DFT results

When Mg on Ga's site with added H near the interface of Al2O3 on Al0.25Ga0.75N(0001) (3.5 Å into the Al0.25Ga0.75N from interface 1, the Ga face, (0001), of Al0.25Ga0.75N against Al2O3) is calculated with HISS (remark: one site in one model; shallow levels aren't counted; its depth differs with its charge), the stable charge state q for EF anywhere in the Al0.25Ga0.75N band gap is 0.00 e.
When an N dangling-bond site backed by two Si with H added, close to the Si3N4/polar-Al0.25Ga0.75N interfaces (a-Si3N4, 3.3 Å from interface 1 on metal-polar Al0.25Ga0.75N(0001)) is calculated with HISS (remark: one site in one model; shallow levels aren't counted; a lower structure may be missing), the stable charge state q for EF anywhere in the Al0.25Ga0.75N band gap is 0.00 e.